With r2SCAN+rVV10, we obtain for the (111) surface of cubic bixbyite Y<sub>2</sub>O<sub>3</sub>, initially clean, following adsorption of 1.5 HF nm⁻² (surface unit cell of 1.94 nm²) (remark: from a provisional projection) a mean F-Y ICOHP for added F bonded to 2 Y of -2.70 eV and a mean F-Y bond order (ICOBI) for added F bonded to 2 Y of 0.30.